Compound, Symmetry, System, experimental value, Theory, Remark, Result
CaYAg2Sn2, P-3m1, -, -, r2SCAN, -, volume per atom 24.6 Å³/atom
cubic GaN, -, under uniaxial strain of -1.6% in the [110] direction, "unstrained GaN (zincblende, wurtzite): hole mass 0.6 m_e (300 K)", r2SCAN, -, hole effective mass (harmonic mean over directions) 0.404 m_e; ΔE vs. the undeformed cell 2.840 meV atom⁻¹; uniaxial tensile stress (negative in compression) -4.890 GPa
tetragonal Mo4W3, I4/mmm, -, -, MACE-MPA-0 (machine-learned potential), -, bulk elastic modulus 334 GPa
Na4HgP2, R-3m, +1.5% uniaxial strain along [0001], -, HSE06@PBE, -, "calculated direct gap Eg,dir 1.692 eV"
orthorhombic InAuSr, Pnma, (001) plane strained biaxially by +1.5%, -, r2SCAN+SOC, -, DOS within ~0.4 eV of EF 0.476 states/eV per atom
orthorhombic Tl2IrAsO8, Cmmm, -, -, MACE-MPA-0 (machine-learned potential), -, volume per atom 13.1 Å³/atom
orthorhombic VZrHf2N4, Pmmm, under 6 GPa, -, r2SCAN, -, lattice parameter along the a axis 3.172 Å; b lattice parameter 4.454 Å; c lattice constant 6.244 Å; density 10.45 g/cc; ⟨dNN⟩ 2.202 Å; shortest V nearest-neighbour distance 2.190 Å
rhombohedral ReSrF6, R-3, -, -, PBEsol, -, largest on-site spin moment 2.349 Bohr magnetons
Ta2Co2Al, P4/mbm, -1.5% biaxial strain in the (001) plane, -, PBEsol+DMFT, -, max. long-lived d moment (PM state) 0.117 Bohr magnetons; largest instantaneous d-electron local moment 1.419 Bohr magnetons; quasiparticle mass enhancement factor m*/mb 1.194
trigonal SrNa2Se2, P-3m1, (11-20) plane strained biaxially by +1%, -, GLLB-SC, -, electron effective mass m* 0.28 m_e
orthorhombic SnW3V2, Cmmm, -, -, LDA, -, DOS within ~0.2 eV of EF 0.648 states/eV per atom
rhombohedral ScSbY2O6, R3, -, -, PBEsol, doubtful, electron effective mass m* 2.78 m_e
LaCrC2, Amm2, at 4 GPa, -, OFR2, -, net magnetization 0.37 μ_B/atom
rhombohedral Pb5MgSe6, R32, -, -, MACE-MPA-0 (machine-learned potential), -, volume per atom 35.0 Å³/atom
HgO, P3221, +1.5% biaxial strain in the (10-10) plane, -, PBEsol+D3, doubtful, hole effective mass (harmonic mean over directions) 1.877 m_e
IrNi7, Fm-3m, -, -, WC, -, DOS within ~0.2 eV of EF 1.787 states/eV per atom; spin polarization near the Fermi level -47.11 %; largest on-site spin moment 0.800 Bohr magnetons